formula, space group, case, theory, remark, formation energy [eV]
trigonal ordered Ge1.5Si1.5N4, #143, "neutral H_i, 28-site supercell, all Δμ = 0 relative to the elemental phases", LDA, doubtful: it includes the strain energy of another functional's geometry, 2.02
monoclinic InSb3S6, #8, "neutral V_S (site 2 of 6), 30-site supercell, all Δμ = 0 relative to the elemental phases", PET-MAD-S 1.6+D3(BJ) (machine-learned potential), -, 1.63
orthorhombic FePI, #31, "neutral V_P, 24-site supercell, all Δμ = 0 relative to the elemental phases", PBEsol, -, 2.86
tetragonal Ba2CuO2Te, #123, "neutral V_Te, 24-site supercell, all Δμ = 0 relative to the elemental phases", PBE, -, 1.31
orthorhombic ordered Si0.5Ge0.5O2, #65, "neutral V_Ge, -2.25% biaxial strain in the (001) plane ({001} in the parent tetragonal cell), 24-atom supercell, referenced to the pure elements", MACE-MPA-0 (machine-learned potential), -, 10.23
triclinic In3Ga3As4Sb2, #1, "neutral Ga_As (site 4 of 4), 24-site supercell, all Δμ = 0 relative to the elemental phases", PBE, doubtful: it includes the strain energy of another functional's geometry, 1.62
orthorhombic ordered W0.75Mo0.25S2, #44, "neutral V_W (site 1 of 2), 24-site supercell, all Δμ = 0 relative to the elemental phases", r2SCAN+rVV10, doubtful: it includes the strain energy of another functional's geometry, 6.24
rhombohedral cobalt aluminide, #166, "neutral Co_Al, Co-rich environment, 32 atoms per supercell", PET-OMat-S (machine-learned potential), -, 0.03
NaAgTe, P4/nmm, "neutral Te interstitial, 24-atom cell, from the pure elements", PBE, -, 1.73
monoclinic TaNbO5, #6, "neutral Ta_i, 28-site supercell, all Δμ = 0 relative to the elemental phases", LDA, doubtful: it includes the strain energy of another functional's geometry, 1.12
hexagonal NbTiS4, #187, "neutral Ti_Nb, 24-site supercell, all Δμ = 0 relative to the elemental phases", MACE-MPA-0 (machine-learned potential), doubtful: it includes the strain energy of another functional's geometry, -0.34
rhombohedral InGa2AlO6, #146, "neutral Al_In, 40-site supercell, all Δμ = 0 relative to the elemental phases", r2SCAN, -, -3.39
orthorhombic TiCuAl4, #65, "neutral Ti_Al (site 5 of 5), 24-site supercell, all Δμ = 0 relative to the elemental phases", MACE-MPA-0 (machine-learned potential), -, 0.84
MnBi2Te4, -, "neutral Bi_Te (next to 3 Mn) in a sheet, biaxial strain ε∥ = +0.8%, cell size 28 atoms, pure-element references", SevenNet-l3i5 (machine-learned potential), -, 0.94
YGaSc4N6, P2/m, "neutral Sc vacancy (site 2 of 2), 24-atom cell, from the pure elements", PBE, -, 9.41
Heusler LiPd2Ga, Fm-3m, "neutral Pd-on-Li antisite, 32-atom cell, from the pure elements", PBEsol, -, 0.93